DFT results

[TM] Ca3Ag2Sn2Sb4 (space group #164): average DOS within approximately ±0.4 eV of the Fermi level = 0.178 states/eV per atom